Calculated properties

intermetallic ScZn$_4$Al (F$\bar{4}$3m, cubic) was studied in DFT-LDA, where its volume equals 14.9 Å³ per atom.
Within PBEsol+DMFT, the strontium chromium carbide SrCr$_2$C$_2$ (I4/mmm, tetragonal) (+1% biaxial strain in the (001) plane) is found to have a calculated band gap of 0.00 eV.
Within rev-vdW-DF2, intermetallic W$_2$IrAg (Pmmm, orthorhombic) is found to have a volume of 15.5 Å³ per atom.
the hafnium copper germanide HfCuGe (P4/nmm, tetragonal) was studied in OFR2, where its density of states within about 0.2 eV of the Fermi level equals 0.331 states/eV per atom.
ZrPdTe4 (P-3m1) was studied in r²SCAN (remark: doubtful), where its Drude plasma energy (mean over directions) equals 1.985 eV, its Drude plasma energy (in the basal plane) equals 1.982 eV and its Drude plasma energy (along c) equals 1.992 eV.
Y2InC (R-3m) was studied in GGA-PBEsol (remark: without LO-TO splitting), where its highest zone-center phonon frequency equals 423 cm⁻¹.
magnesium monosulfide (MgS) (P4/nmm, tetragonal) was studied in HSE06+BSE, where its refractive index at 589 nm with excitons equals 2.356. When MgS (B1, Fm-3m) is measured, the refractive index is 2.271 (at 589 nm).
the cesium potassium chloride CsK$_3$Cl$_4$ (Cmmm, orthorhombic) was studied in HSE (remark: without LO-TO splitting), where its highest zone-center phonon frequency equals 155 cm⁻¹.
Within r²SCAN, Ta3C2 (P4/mbm) is found to have a density of states within about 0.4 eV of the Fermi level of 0.391 states/eV per atom and a highest zone-centre vibration of the computed cell of 562.0 cm⁻¹.
the strontium calcium zinc chloride SrCaZn$_2$Cl$_8$ (I$\bar{4}$, tetragonal) was studied in GGA-PBEsol, where its formation energy equals -1.84 eV per atom.
Within r²SCAN, hafnon (hafnium(IV) silicate) is found to have a bulk modulus of 244 GPa.
intermetallic Sr$_2$Al$_3$Sn (R$\bar{3}$m, rhombohedral) was studied in GGA-PBEsol, where its bulk modulus equals 50 GPa.
Within PET-MAD-S 1.6 (machine-learned potential), In$_2$C$_3$N$_6$ (R32, rhombohedral) is found to have a volume of 14.3 Å³ per atom.
intermetallic AgCu$_2$Sn$_2$ (P$\bar{6}$m2, hexagonal) was studied in MS0, where its formation energy equals 0.17 eV per atom.
Within r²SCAN, magnesium indium selenide (MgIn$_2$Se$_4$) (P$\bar{4}$2m, tetragonal) is found to have a formation energy of -0.92 eV per atom.
HfWGe₂Si₂ (P4mm) was studied in MS-PBEl, where its volume equals 15.4 Å³ per atom.